{"formula": "SnSc2O2", "sg": "I4/mmm", "xc": "r²SCAN", "net spin moment [μB/atom]": 0.00}
{"formula": "Fe3Mg4CaP16O48", "sg": "P-1", "xc": "r²SCAN+U", "remark": "the magnetic order is undecided", "net spin moment [μB/atom]": 0.06}
{"formula": "AlYC", "sg": "P4/nmm", "xc": "r²SCAN", "net spin moment [μB/atom]": 0.00}
{"formula": "In2Zr3Te6", "sg": "C2/m", "xc": "r²SCAN+rVV10", "net spin moment [μB/atom]": 0.00}
{"formula": "Pb7GaZr8O24", "sg": "P1", "xc": "B3LYP", "remark": "the magnetic order is undecided", "net spin moment [μB/atom]": 0.03}
{"formula": "LuPt2Si2", "sg": "I4/mmm", "xc": "r²SCAN", "net spin moment [μB/atom]": 0.00}
{"formula": "Sc3PbC", "sg": "Pm-3m", "xc": "r²SCAN+rVV10", "net spin moment [μB/atom]": 0.00}
{"formula": "ScTi2N2", "sg": "P-3m1", "xc": "r²SCAN+rVV10", "net spin moment [μB/atom]": 0.00}
{"formula": "Sc2ZnO", "sg": "R-3m", "xc": "r²SCAN", "net spin moment [μB/atom]": 0.00}
{"formula": "Sc16Mo7SeO48", "sg": "Fmmm", "xc": "r²SCANh", "net spin moment [μB/atom]": 0.00}
{"formula": "Au5Pm", "sg": "F-43m", "xc": "r²SCAN", "remark": "4f moments left out", "net spin moment [μB/atom]": 0.00}
{"formula": "michenerite (PdBiTe)", "xc": "r²SCAN", "net spin moment [μB/atom]": 0.00}
{"formula": "CrVO4-type InPO4", "xc": "r²SCAN+rVV10", "net spin moment [μB/atom]": 0.00}
{"formula": "MoSI", "sg": "F-43m", "xc": "r²SCAN", "net spin moment [μB/atom]": 0.00}
{"formula": "PtLa2Ge", "sg": "P2_1/m", "xc": "r²SCAN+rVV10", "net spin moment [μB/atom]": 0.00}
{"formula": "Cd5Co2Hf4", "sg": "P2/m", "xc": "BEEF-vdW", "net spin moment [μB/atom]": 0.00}